At the DFT-PBEsol level, Ti₃Mn₄Al in Im3̄m shows a bulk modulus of 177 GPa.